Calculated properties

Crystal  Space group  Case  Theory  Substitution energy E_sub [eV]
rhombohedral AlN (aluminum nitride)  R3m  substitutional phosphorus impurity at the nitrogen site (site 2 of 5), substitution level 1/35  PBEsol+D4  4.23